DFT results

TaAu in Cmme by DFT (LDA) => lowest optical phonon at the zone centre (negative if imaginary) 47.11 cm⁻¹
Sn₅C₄O in R3̄m by DFT-PBEsol => lowest optical phonon at the zone centre (negative if imaginary) -64.96 cm⁻¹
Hf₃Sn₂ in P4/mbm by optB88-vdW => lowest optical phonon at the zone centre (negative if imaginary) 48.15 cm⁻¹
Li3BiSe4 in I-42m by PET-OMat-S (machine-learned potential) => lowest optical phonon at the zone centre (negative if imaginary) 46.38 cm⁻¹
Zr₄FeAl₂O in P3̄m1 by SevenNet-l3i5 (machine-learned potential) => lowest optical phonon at the zone centre (negative if imaginary) -162.4 cm⁻¹
LiCaBN₂ in I4̄m2 by DFT-PBEsol => lowest optical phonon at the zone centre (negative if imaginary) 116.0 cm⁻¹, mean electronic relative permittivity 3.205, long-wavelength refractive index (mean over directions) 1.790, birefringence (extraordinary less ordinary index) 0.195
CaPbC2O6 in R-3 by DFT-PBEsol => lowest optical phonon at the zone centre (negative if imaginary) 46.26 cm⁻¹
LaPdAs in P6̄m2 by SOGGA => lowest optical phonon at the zone centre (negative if imaginary) 34.73 cm⁻¹
Na₃CrCl₆ in P3̄1c by PET-OMat-S (machine-learned potential) => lowest optical phonon at the zone centre (negative if imaginary) 44.52 cm⁻¹
C₁₈H₁₄O₂S₂ in P1̄, at p = 1 GPa by rVV10 => lowest optical phonon at the zone centre (negative if imaginary) 59.93 cm⁻¹
Ir3PtAl4 in R-3m by PET-OMat-S (machine-learned potential) => lowest optical phonon at the zone centre (negative if imaginary) 81.87 cm⁻¹
Sc3CAs in Cmcm by PET-OMat-S (machine-learned potential) => lowest optical phonon at the zone centre (negative if imaginary) 125.8 cm⁻¹
Ag6Pd in R-3 by MACE-MPA-0 (machine-learned potential) => lowest optical phonon at the zone centre (negative if imaginary) 82.61 cm⁻¹
VPO₅ in P4₂/mbc, uniaxially strained by +2% along [001] by DFT-r2SCAN => lowest optical phonon at the zone centre (negative if imaginary) 31.75 cm⁻¹, mean electronic relative permittivity 3.860, long-wavelength refractive index (mean over directions) 1.965, birefringence (extraordinary less ordinary index) 0.183
BaTiP₂ in P4/nmm by PET-OMat-S (machine-learned potential) => lowest optical phonon at the zone centre (negative if imaginary) 53.06 cm⁻¹
La₃PbB in Pm3̄m by DFT-r2SCAN => lowest optical phonon at the zone centre (negative if imaginary) -44.25 cm⁻¹